First-principles data

| Compound | Space group | Method | Magnetic moment [μB/atom] |
|---|---|---|---|
| MnFeAl | Pnma | r2SCAN meta-GGA | 0.0 |